Calculated properties

| formula | symmetry | system | observed | theory | remark | result |
|---|---|---|---|---|---|---|
| InGeSb | Cm, No. 8 | cell parameters taken from InGeBi | - | BEEF-vdW | doubtful | electronic density of states near the Fermi level (within about 0.2 eV) 0.627 states/eV per atom; average vF 7.874 10⁵ m/s |
| NaRbS | P42/mmc, No. 131 | - | - | DFT-PBEsol | - | E_form -0.9 eV per atom |
| KTlI2 | R3m | - | - | WC | - | lowest zone-center optical phonon frequency (negative if imaginary) 46.88 cm⁻¹ |
| SrCuRuGe2 | I-4m2 | - | - | DFT-PBEsol | - | lowest zone-center optical phonon frequency (negative if imaginary) 115.9 cm⁻¹; phonon-induced electrical resistivity parallel to the basal plane at room temperature 32.88 μΩ·cm; c-axis electron-phonon resistivity at room temperature 52.54 μΩ·cm; dimensionless electron–phonon coupling λel-ph 0.461; mean free path of electrons at room temperature 3.937 nm |
| ordered Si0.75Ge0.25TeI | P1, No. 1 | (010) plane strained biaxially by -2.25% | - | r²SCAN+rVV10 | - | computed band-gap energy 0.9 eV |
| rock salt MgSe | Fm-3m, No. 225 | sheared by +3.6% between the [110] and [001] axes | unstrained MgSe (zinc blende, F-43m): band gap = 4.05 eV (300 K) | DFT-PBEsol | - | computed band-gap energy 1.6 eV |
| LiBaP | P-6m2, No. 187 | - | - | PET-OMat-S+D3(BJ) (machine-learned potential) | - | V/N 25 Å3/atom |
| MoNbRuCu | P2/m, No. 10 | - | - | DFT-PBEsol | - | lowest zone-center optical phonon frequency (negative if imaginary) 86.58 cm⁻¹ |